DFT results

Crystal  Case  Method  Remark  Solution energy (taking up rock-salt CaO and giving off corundum) [eV per Ca]  Δ(E_vac,near − E_vac,far) on doping (faces near to and far from the dopants) [eV]
a free-standing (0001) film of 7 cation layers cut from α (corundum, R-3c) Al2O3  indexed on a 4.8 × 4.8 × 13.0 Å cell, 2×2 cell, bare, doped with 2 Ca for Al and 1 O vacancy per 78 Å² cell, dopants in the outermost cation layer  PBEsol on r2SCAN+rVV10 geometries  not checked against measurements  0.583  1.14